DFT results

formula  symmetry  functional  result
orthorhombic Sr$_2$GeS$_4$  Pnma  r2SCAN+rVV10  m$_e$*[001] 0.75 m_0; electron mass parallel to the b-axis 0.78 m_0; electron mass parallel to the a-axis 12 m_0
monoclinic YBrCl$_2$  C2/m  r2SCAN+rVV10  electron mass parallel to the b-axis 0.86 m_0; m$_e$* (2° from [101]) 0.90 m_0; m$_e$* (6° from [10$\bar{1}$]) 3.0 m_0
trigonal ReLiCsBr$_6$  P$\bar{3}$1c  r2SCAN+rVV10  electron effective mass in the ab plane 6.7 m_0; m$_e$*[001] 48 m_0
YbRu2O6  P-31m  DFT (r2SCAN)  electron effective mass in the ab plane 4.3 m_0; m$_e$*[001] 8.1 m_0
monoclinic ZrSc$_2$Li$_2$S$_6$  C2/m  DFT (r2SCAN)  m$_e$* at 5° from a 0.51 m_0; electron mass parallel to the b-axis 0.58 m_0; electron effective mass at 5° from the normal to the ab plane 0.91 m_0
orthorhombic AlCs$_3$Sb$_2$  Ibam  r2SCAN+rVV10  electron mass parallel to the a-axis 0.20 m_0; electron mass parallel to the b-axis 0.27 m_0; m$_e$*[001] 0.30 m_0
monoclinic Nb$_3$Rb$_2$Cl$_9$  C2/m  r2SCAN+rVV10  electron effective mass at 14° from the normal to the bc plane 14 m_0; electron effective mass in a direction tilted 14 degrees from the c axis 24 m_0; electron mass parallel to the b-axis 29 m_0
monoclinic Cr$_2$AlNaO$_8$  C2/m  DFT (r2SCAN)  m$_e$* (24° from [10$\bar{1}$]) 2.0 m_0; m$_e$* (11° from [101]) 3.3 m_0; electron mass parallel to the b-axis 8.2 m_0